r2SCAN+rVV10 predicts that an unsupported w-ZnO(10-10) film (P6_3mc, 6 cation layers) (clean surface) (remark: not checked against measurements) has a cation-plane spacing d(1–2), numbered from the outermost plane, mean of top and bottom of 2.703 angstrom, a cation-plane spacing d(2–3), numbered from the outermost plane, mean of top and bottom of 2.784 angstrom and a cation-plane spacing d(3–4), numbered from the outermost plane, mean of top and bottom of 2.792 angstrom.

r2SCAN+rVV10 predicts that a free-standing HfO2 slab (parent phase: antipolar orthorhombic Pbca, orientation: (100), cation layers: 6) (hkl in the 10.0 × 5.2 × 5.0 Å cell setting, 3 H2O/26 Å² adsorbed on each face) (remark: not checked against measurements) has a cation-plane spacing d(1–2), numbered from the outermost plane, mean of top and bottom of 2.295 angstrom, a cation-plane spacing d(2–3), numbered from the outermost plane, mean of top and bottom of 2.686 angstrom and a cation-plane spacing d(3–4), numbered from the outermost plane, mean of top and bottom of 2.301 angstrom.

r2SCAN+rVV10 gives free-standing TiO2 in the rutile structure (P42/mnm, (001) slab, thickness = 3 cation layers) (pristine surface, fixed symmetry) (remark: not checked against measurements; keeps its phase only while its symmetry is held) a cation-plane spacing d(1–2), numbered from the outermost plane, mean of top and bottom of 1.349 angstrom.

r2SCAN+rVV10 predicts that a free-standing (101) slab of polar orthorhombic (Pca21) Hf0.5Zr0.5O2 with 8 cation layers (polar axis c, Hf and Zr in alternate planes, at -3% biaxial strain, with 1 × (OH⁻ added on the positive face and H⁺ added on the negative face) per 35 Å² cell) (remark: not checked against measurements) has a cation interlayer distance d_1,2, counted from the positive polar face of 1.723 angstrom, a cation interlayer distance d_2,3, counted from the positive polar face of 1.845 angstrom, a cation interlayer distance d_3,4, counted from the positive polar face of 1.870 angstrom, a cation interlayer distance d_4,5, counted from the positive polar face of 1.869 angstrom, a cation interlayer distance d_5,6, counted from the positive polar face of 1.843 angstrom and a cation interlayer distance d_6,7, counted from the positive polar face of 1.941 angstrom.

r2SCAN+rVV10 predicts that free-standing rs-AlN(100) (bulk space group Fm-3m, thickness of 4 cation layers) (clean surface) (remark: not checked against measurements) has a cation-plane spacing d(1–2), numbered from the outermost plane, mean of top and bottom of 1.979 angstrom and a cation-plane spacing d(2–3), numbered from the outermost plane, mean of top and bottom of 2.032 angstrom.

r2SCAN+rVV10 gives an unsupported 4-cation-layer ZrO2 (110) slab cleaved from the centrosymmetric orthorhombic Pbcn phase (5.0 x 5.6 x 5.2 Å reference cell for hkl, uncovered surfaces) (remark: not checked against measurements; the Pbcn crystal isn't quite a minimum; it may have no barrier to the lower form; only metastable) a cation-plane spacing d(1–2), numbered from the outermost plane, mean of top and bottom of 3.645 angstrom and a cation-plane spacing d(2–3), numbered from the outermost plane, mean of top and bottom of 3.631 angstrom.

r2SCAN+rVV10 predicts that a freestanding corundum-type Al2O3 (α phase, R-3c) nanosheet with (10-10) faces and a thickness of 12 cation layers (orientation referred to a 4.8 Å × 4.8 Å × 13.0 Å cell, in-plane strain ε_xx = ε_yy = +2%, uncovered faces) (remark: not checked against measurements) has a cation-plane spacing d(1–2), numbered from the outermost plane, mean of top and bottom of 0.925 angstrom, a cation-plane spacing d(2–3), numbered from the outermost plane, mean of top and bottom of 1.579 angstrom, a cation-plane spacing d(3–4), numbered from the outermost plane, mean of top and bottom of 1.276 angstrom, a cation-plane spacing d(4–5), numbered from the outermost plane, mean of top and bottom of 1.389 angstrom, a cation-plane spacing d(5–6), numbered from the outermost plane, mean of top and bottom of 1.337 angstrom and a cation-plane spacing d(6–7), numbered from the outermost plane, mean of top and bottom of 1.370 angstrom.

r2SCAN+rVV10 gives free-standing rs-MgO(110) (bulk space group Fm-3m, thickness of 9 cation layers) (clean surface) (remark: not checked against measurements) a cation-plane spacing d(1–2), numbered from the outermost plane, mean of top and bottom of 1.284 angstrom, a cation-plane spacing d(2–3), numbered from the outermost plane, mean of top and bottom of 1.575 angstrom, a cation-plane spacing d(3–4), numbered from the outermost plane, mean of top and bottom of 1.448 angstrom and a cation-plane spacing d(4–5), numbered from the outermost plane, mean of top and bottom of 1.490 angstrom.

r2SCAN+rVV10 predicts that a freestanding (001)-oriented film of GeO2 in the α-PbO2 structure (Pbcn, 8 cation layers thick) (4.3 x 5.3 x 4.8 Å reference cell for hkl, uncovered surfaces) (remark: not checked against measurements) has a cation-plane spacing d(1–2), numbered from the outermost plane, mean of top and bottom of 2.433 angstrom, a cation-plane spacing d(2–3), numbered from the outermost plane, mean of top and bottom of 2.402 angstrom, a cation-plane spacing d(3–4), numbered from the outermost plane, mean of top and bottom of 2.382 angstrom and a cation-plane spacing d(4–5), numbered from the outermost plane, mean of top and bottom of 2.389 angstrom.